DFT results

compound; space group; functional; lowest zone-centre optic mode frequency (negative when imaginary) [1/cm]
TaWMo2; Cmm2; MACE-MPA-0 (machine-learned potential); 98.13